Task: estimate the r2SCAN with semicore states result for an O atom (bonded to 2 In and 1 Zn at 1.96 to 2.13 Å) in amorphous InGaZnO4 (cooled at 270 K/ps) (defect-free, quenched sample 6) (remark: such values missed their lab check; a learned potential made the glass).
Answer: ¹⁷O QCC (C_Q) 5.63 MHz